At the PBE level, LaGaGe [P-6m2] shows a lattice constant a of 4.361 Å, a lattice constant c of 4.326 Å, a density of 6.557 g/cm³ and a mean distance to the nearest neighbour of 2.785 Å.

At the LDA level, PdAuSn8 [C222] (+1.5% uniaxial strain along [010]) shows a density of states within about 0.2 eV of the Fermi level of 0.389 states/eV per atom, an energy relative to the unstrained cell of 1.067 meV/atom and a uniaxial stress, positive in tension of 0.780 GPa.